When an indium–hydrogen defect pair (In_Hf–H_i) in baddeleyite-type HfO2 (spin-polarized, total moment 0 μB at charge state 0 and 1 μB at charge state -1) is calculated with DD-r2SCAN (remark: one charge is never the lowest (negative U); from an extrapolated curve; such barriers missed their lab check, and real ones can be far lower), the ΔE_b for electron capture, q = 0 (classical, from potential energy curves along the configuration coordinate) is 0.08 eV and the Marcus barrier height for electron trapping at the defect with charge 0 is 0.09 eV.